Compound & Space group & Case & Functional & E (small strain) [GPa] \\
\hline
Mo3Si & Pm-3n & Cr3Si-type structure, in tension along [110], other stresses relaxed & r2SCAN meta-GGA & 334 \\